First-principles data

Formula; Theory; Remark; Segregation energy relative to the most stable site in bulk Nb (negative = favourable) [eV]
O diffusion along the Σ5 (310)[001] symmetric tilt grain boundary in bcc Nb; PBEsol; the same calculation in r2SCAN missed its lab check; -0.21